Computed values

FeCoO4, sheet, +3% biaxial strain in its plane
functional: DFT-PBEsol
density of states within about 0.2 eV of the Fermi level: 0.623 states/eV per atom
spin polarisation near the Fermi level: -78.73 %
largest spin moment on one atom: 1.920 μB
energy relative to the unstrained cell: 18.26 meV/atom
mean in-plane stress, positive in tension: 4.221 N/m

Cu2HgSnO4 in I-42m
functional: MACE-MPA-0 (machine-learned potential)
remark: doubtful: it relaxed to a cell whose proportions differ from the given one's by over 8%
formation energy: -0.79 eV per atom

WS3 in P6/mmm
functional: PET-OMAD-S (machine-learned potential)
volume: 27.0 Å³ per atom

Sc3C2F in P-3m1
functional: DFT-PBEsol
remark: without LO-TO splitting
highest zone-center phonon frequency: 641 cm⁻¹